{"formula": "La3 S1 Te2", "sg": "P-3m1, trigonal", "case": "neutral La self-interstitial, 24-atom cell, chemical potentials of the pure elements", "xc": "r²SCAN+SOC", "remark": "doubtful: it includes the strain energy of another functional's geometry", "defect formation enthalpy ΔHf [eV]": 3.9}
{"formula": "TiCuAl", "sg": "P-6m2", "case": "neutral Cu-on-Al antisite, 36-atom cell, from the pure elements", "xc": "DFT (r2SCAN)", "defect formation enthalpy ΔHf [eV]": 1.1}
{"formula": "Ge6 Si1 Sn1", "sg": "Cm, monoclinic", "case": "neutral Ge vacancy (site 6 of 6), 32-atom cell, chemical potentials of the pure elements", "xc": "PET-MAD-S 1.6 (machine-learned potential)", "defect formation enthalpy ΔHf [eV]": 2.8}
{"formula": "La2 Pt2 Y1", "sg": "P4/mbm, tetragonal", "case": "neutral Pt vacancy, 30-atom cell, chemical potentials of the pure elements", "xc": "SG4", "remark": "doubtful: it includes the strain energy of another functional's geometry", "defect formation enthalpy ΔHf [eV]": 2.5}
{"formula": "C1 Si9", "sg": "I-4, tetragonal", "case": "neutral H interstitial defect, Si-rich environment, 30 atoms per supercell", "xc": "DFT (PBEsol)", "defect formation enthalpy ΔHf [eV]": 1.3}
{"formula": "Ga1 Ir2 Zn1", "sg": "P4/mmm, tetragonal", "case": "neutral Zn-on-Ga antisite defect, 32-atom cell, chemical potentials of the pure elements", "xc": "rev-vdW-DF2", "remark": "doubtful: it includes the strain energy of another functional's geometry", "defect formation enthalpy ΔHf [eV]": 0.6}
{"formula": "Al1 Ge2 La1 Ti1", "sg": "I-4m2, tetragonal", "case": "neutral Ti-on-Al antisite defect, 25-atom cell, chemical potentials of the pure elements", "xc": "hybrid DFT (HSE06)", "remark": "doubtful: it includes the strain energy of another functional's geometry", "defect formation enthalpy ΔHf [eV]": -0.4}
{"formula": "Mn1 Sb5 Zr10", "sg": "C2, monoclinic", "case": "neutral Zr vacancy (15-fold site), 32-atom cell, chemical potentials of the pure elements", "xc": "r²SCAN+rVV10", "remark": "doubtful: it includes the strain energy of another functional's geometry", "defect formation enthalpy ΔHf [eV]": 2.4}
{"formula": "PdNi7GeSi7", "sg": "Pm", "case": "neutral Si vacancy (site 4 of 7), 32-atom cell, from the pure elements", "xc": "DFT (r2SCAN)", "defect formation enthalpy ΔHf [eV]": 1.5}
{"formula": "Mg3AlB8", "sg": "P6/mmm", "case": "neutral Al vacancy, 48-atom cell, from the pure elements", "xc": "mBEEF", "defect formation enthalpy ΔHf [eV]": 2.0}
{"formula": "Cr1 Ir6 V1", "sg": "P-6m2, hexagonal", "case": "neutral Ir vacancy (site 1 of 2), 24-atom cell, chemical potentials of the pure elements", "xc": "MACE-MPA-0 (machine-learned potential)", "defect formation enthalpy ΔHf [eV]": 2.4}
{"formula": "Ba5 Ca1", "sg": "Amm2, orthorhombic", "case": "neutral Ca vacancy, Ca-rich environment, 36 atoms per supercell", "xc": "hybrid DFT (HSE06)", "remark": "doubtful: it includes the strain energy of another functional's geometry", "defect formation enthalpy ΔHf [eV]": 0.9}
{"formula": "Au1 Ga1 Zr1", "sg": "P3m1, trigonal", "case": "neutral Ga vacancy, 54-atom cell, chemical potentials of the pure elements", "xc": "DFT (PBEsol)", "remark": "doubtful", "defect formation enthalpy ΔHf [eV]": 2.8}
{"formula": "Cu1 Hf1 Pt6", "sg": "P4/mmm, tetragonal", "case": "neutral Cu-on-Pt antisite defect (next to 4 Hf and 8 Pt), 32-atom cell, chemical potentials of the pure elements", "xc": "DFT (PBEsol)", "defect formation enthalpy ΔHf [eV]": 0.6}
{"formula": "Mo3 S9 Se1 W2", "case": "neutral S vacancy (site 6 of 9) in a sheet, 30-atom cell, chemical potentials of the pure elements", "xc": "r²SCAN+SOC", "remark": "doubtful: it includes the strain energy of another functional's geometry", "defect formation enthalpy ΔHf [eV]": 2.9}
{"formula": "Ba2 Ge3 Mg6", "sg": "P31m, trigonal", "case": "neutral Ba vacancy, 33-atom cell, chemical potentials of the pure elements", "xc": "hybrid DFT (HSE06)", "remark": "doubtful: it includes the strain energy of another functional's geometry", "defect formation enthalpy ΔHf [eV]": 3.0}